| Compound | Symmetry | Case | Theory | Remark | Minimum optical phonon frequency ω_min at the Γ point (imaginary modes negative) [1/cm] |
|---|---|---|---|---|---|
| Mo3S3Se2Te | P3m1 | +0.8% uniaxial strain along [1-100] | GFN1-xTB (tight binding) | doubtful: it relaxed to a cell whose proportions differ from the given one's by over 8% | 18.98 |
| TaRhNi | P6₃/mmc, No. 194 | - | HISS | - | 93.39 |